Computed values

tetragonal Rb<sub>2</sub>BaNp<sub>2</sub>S<sub>7</sub> [I4/mmm] by HSE → calculated direct band gap 1.16 eV
trigonal NaLiTa<sub>2</sub>Se<sub>4</sub> [P-3m1] by r²SCAN → calculated direct band gap 1.48 eV, calculated band gap including spin-orbit coupling 0.69 eV